Computed values

## Al₄N₃P (#156), neutral Li interstitial, 32-atom cell, from the pure elements
SCAN results
remark: doubtful: it includes the strain energy of another functional's geometry
defect formation energy: 1.39 eV

## Cd6ZnS7 (P1), neutral S interstitial, 28-atom cell, from the pure elements
PBE results
remark: doubtful: it includes the strain energy of another functional's geometry
defect formation energy: 2.00 eV

## TiO₂ (titania) (#62), neutral O vacancy defect (3-fold site), 24-atom cell, O-rich
r2SCAN results
remark: doubtful: it includes the strain energy of another functional's geometry
defect formation energy: 5.56 eV

## HfZr₂TiO₈ (#82), neutral Hf vacancy defect, 48-atom cell, from the pure elements
PET-OMat-S+D3(BJ) (machine-learned potential) results
defect formation energy: 16.78 eV

## LiSb (P4/mmm), neutral Sb interstitial, 32-atom cell, Li-rich
PBEsol results
remark: doubtful
defect formation energy: 2.78 eV

## In₂GaP₂As (#156), neutral In-on-As antisite, 24-atom cell, from the pure elements
r2SCAN results
remark: doubtful
defect formation energy: 2.05 eV

## YSc5N6 (P-3m1), neutral Li interstitial, 36-atom cell, from the pure elements
rev-vdW-DF2 results
remark: doubtful: it includes the strain energy of another functional's geometry
defect formation energy: 2.12 eV

## WMoS₂Se₂ (#156), neutral Mo vacancy defect (next to 6 Se), 36-atom cell, from the pure elements
LDA results
remark: doubtful: it includes the strain energy of another functional's geometry
defect formation energy: 5.53 eV

## wurtzite aluminium nitride, neutral N vacancy defect, 36-atom cell, N-rich
LDA results
defect formation energy: 6.65 eV

## WMoS₂Te₂ (#187), neutral Cu interstitial, 24-atom cell, from the pure elements
rev-vdW-DF2 results
defect formation energy: 1.53 eV

## Ge2SeTe (Cm), neutral Se-on-Te antisite (site 1 of 3), 36-atom cell, from the pure elements
LDA results
remark: doubtful: it includes the strain energy of another functional's geometry
defect formation energy: -0.22 eV

## TiTa₂NbC₄ (#10), neutral Ti vacancy defect, 32-atom cell, from the pure elements
PBEsol results
defect formation energy: 5.95 eV

## AlGa₂N₃ (#44), neutral Al vacancy defect, 30-atom cell, from the pure elements
LDA results
remark: doubtful: it includes the strain energy of another functional's geometry
defect formation energy: 10.21 eV

## SnSi5C6 (C2), neutral C-on-Si antisite (site 1 of 3), 36-atom cell, from the pure elements
PBEsol results
defect formation energy: 4.00 eV

## La₂Ir₂I (#194), neutral La-on-Ir antisite, 30-atom cell, from the pure elements
PET-OMat-S (machine-learned potential) results
defect formation energy: 2.23 eV

## Ge₃Si₃N₈ (#174), neutral Ge vacancy defect, 42-atom cell, from the pure elements
r2SCAN results
remark: doubtful: it includes the strain energy of another functional's geometry
defect formation energy: 9.11 eV

## HfZr₃O₈ (#121), neutral O self-interstitial, 24-atom cell, from the pure elements
PBEsol results
remark: doubtful: it includes the strain energy of another functional's geometry
defect formation energy: 1.37 eV

## Mg2Si (Fm-3m), neutral O interstitial, 24-atom cell, Si-rich
MACE-MPA-0 (machine-learned potential) results
defect formation energy: -3.67 eV

## Pb3S2Se (P-3m1), neutral S vacancy (site 2 of 2), 36-atom cell, from the pure elements
PBEsol results
defect formation energy: 2.06 eV

## Ag₂CuAl₉ (#123), neutral B interstitial, 24-atom cell, from the pure elements
r2SCAN results
defect formation energy: 0.60 eV

## GeSi₂ (#8), neutral Si vacancy defect (site 3 of 8), 36-atom cell, Ge-rich
MACE-MPA-0 (machine-learned potential) results
defect formation energy: 2.66 eV

## Ge₅SiN₈ (#82), neutral Si self-interstitial, 28-atom cell, from the pure elements
PET-OMat-S (machine-learned potential) results
defect formation energy: 5.71 eV

## VCoSi (#216), neutral Co vacancy defect, 24-atom cell, from the pure elements
PW91 results
remark: doubtful: it includes the strain energy of another functional's geometry
defect formation energy: 3.10 eV

## SnGeSi₄ (#2), neutral Sn vacancy defect, 36-atom cell, from the pure elements
r2SCAN results
remark: doubtful: it includes the strain energy of another functional's geometry
defect formation energy: 3.66 eV

## In2GaAlN4 (I-4), neutral In vacancy (site 1 of 2), under +1.5% of biaxial strain in the (001) plane, 32-atom cell, from the pure elements
MACE-MPA-0 (machine-learned potential) results
defect formation energy: 5.24 eV

## HgSiCSe, neutral Si-on-Se antisite in a sheet, under +1.5% of biaxial strain in its plane, 36-atom cell, from the pure elements
PET-OMAD-S (machine-learned potential) results
defect formation energy: 0.64 eV

## Al₆As₃SbP₂ (#8), neutral Al vacancy defect (site 1 of 4), 36-atom cell, from the pure elements
PBE results
remark: doubtful: it includes the strain energy of another functional's geometry
defect formation energy: 4.05 eV

## YSc₃InN₅ (#44), neutral Sc vacancy defect (site 3 of 3), 30-atom cell, from the pure elements
PBEsol results
defect formation energy: 8.92 eV

## Ga₂AlPAs₂ (#119), neutral As-on-P antisite, 30-atom cell, from the pure elements
PET-OMAD-S (machine-learned potential) results
defect formation energy: 0.15 eV

## Mg5In (P-62m), neutral Mg vacancy (next to 2 In and 10 Mg), 36-atom cell, Mg-rich
PET-MAD-S 1.6 (machine-learned potential) results
defect formation energy: 0.77 eV

## Zn₂STe (#160), neutral S vacancy defect, 28-atom cell, from the pure elements
MACE-MPA-0+D3(BJ) (machine-learned potential) results
defect formation energy: 3.71 eV

## Sc₃In₂N₅ (#12), neutral In vacancy defect, 30-atom cell, from the pure elements
MACE-MPA-0 (machine-learned potential) results
defect formation energy: 2.05 eV